Computed values

Q: What does PBEsol give for GePd₃Y (space group P4mm, tetragonal)?
A: The bulk modulus is 128 GPa.

Q: What does PET-OMat-S (machine-learned potential) give for ClNi₂P (space group P4̄m2, tetragonal)?
A: The elastic tensor component C44 is 17.82 GPa, the Poisson's ratio (Hill) is 0.367, the longitudinal wave velocity of the polycrystalline aggregate is 4.726 km/s, the transverse elastic wave velocity in the polycrystal is 2.167 km/s and the θD from the mean sound velocity is 290.4 K.

Task: estimate the PBEsol result for CuPd₂ (space group Cmcm, orthorhombic) (at 8 gigapascals).
Answer: DOS within ~0.2 eV of EF 0.902 states/eV per atom

Q: What does HSE06+D3(BJ) give for As₂CdO₆ (space group P3̄1m, trigonal) (+3% biaxial strain parallel to (0001), zero out-of-plane strain)?
A: The calculated lowest direct band-gap energy E_dir is 3.498 eV.

Task: estimate the PBE+D2 result for InGaS2 (space group R3m).
Answer: calculated band gap Eg 0.9 eV

Task: estimate the SCAN result for HfO₈TiZr₂ (space group P4̄2m, tetragonal).
Answer: calculated band gap Eg 3.8 eV

Task: estimate the PET-OMAD-S (machine-learned potential) result for GeSc₂Se₂Te₂ (space group I4̄m2, tetragonal).
Answer: volume 26 Å³/atom

Q: What does HSE06@PBE give for In₄SSe₃ (space group P3m1, trigonal) (ε_biax = -0.75% in the (0001) plane)?
A: The calculated band gap Eg is 1.3 eV.